- N vacancy in the near-interface region of a SiO2/Si3N4 heterostructure, 6.2 Å into the amorphous Si3N4 from interface 2, at a site bonded to 3 Si: HSE06 (remark: one site in one model; a metastable level; this method missed its lab check) transition level above valence band of amorphous Si3N4 (-1/-2) 3.28 eV, transition level below conduction band of amorphous Si3N4 (-1/-2) 1.16 eV, transition level above valence band of amorphous SiO2 (-1/-2) 5.62 eV, transition level below conduction band of amorphous SiO2 (-1/-2) 1.85 eV, transition level above valence band of amorphous Si3N4 (-2/-3) 3.23 eV, transition level below conduction band of amorphous Si3N4 (-2/-3) 1.22 eV